First-principles data

Crystal; Space group; Method; Average distance d_avg from V to the 5 nearest atoms [Å]; Average distance d_avg from Sb to the 5 nearest atoms [Å]
SrVSbO6; Cm; r2SCAN; 1.883; 1.970